DFT results

SnGeO4 (space group I41md) by r2SCAN meta-GGA => energy of formation -1.79 eV per atom
MgTa2O4 (space group Pbcn) by r2SCAN meta-GGA => energy of formation -2.72 eV per atom
NiPt3O6 (space group Cmmm) by r2SCAN+U => energy of formation -0.82 eV per atom
Mg3VO2N2 (space group R-3m) by r2SCAN meta-GGA => energy of formation -2.07 eV per atom
BeTiO3 (space group R-3) by r2SCANh => energy of formation -2.98 eV per atom
GeSi2O6 (space group C2) by r2SCAN meta-GGA => energy of formation -2.59 eV per atom
CdBr (space group P63/mmc) by HSE06+D3 => energy of formation -0.64 eV per atom
Fe4CoNi (space group P-3m1) by r2SCAN meta-GGA => energy of formation -0.10 eV per atom
Sr2BiF2 (space group I4/mmm) by r2SCAN+rVV10 => energy of formation -3.00 eV per atom
Ba3Al2Si3 (space group Cmcm) by vdW-DF3-opt2 => energy of formation -0.45 eV per atom
Ba2YAlO5 (space group P2_1/c) by r2SCAN meta-GGA => energy of formation -3.36 eV per atom
LuSc2TcC4 (space group Immm) by r2SCAN meta-GGA => energy of formation -0.51 eV per atom
magnesium thioaluminate (space group R-3m) by r2SCAN+rVV10 => energy of formation -1.38 eV per atom
LiSr2Al(CN2)4 (space group Pban) by r2SCANh => energy of formation -0.77 eV per atom
MgGaSbSe (space group Pmn2_1) by r2SCAN+rVV10 => energy of formation -0.73 eV per atom
Ag2CuO4 (space group I4_1/a) by r2SCAN+U => energy of formation -0.27 eV per atom